First-principles data

Calculations on a neutral In<sub>Cu</sub> center in chalcopyrite copper indium selenide in #122 (supercell of 32 atoms) with DFT-PBE yield a mean radial shift ⟨Δr⟩ of the defect's first neighbours (negative if inward) of 0.246 angstrom and a maximum change in position of a host atom of 0.249 angstrom.